DFT results

formula & symmetry & theory & hole effective mass in the ab plane [m_0] & effective hole mass along the crystallographic c axis [m_0] \\
\hline
trigonal BaTi(PO4)2 & P-3m1, no. 164 & r²SCAN & 3.4 & 4.2 \\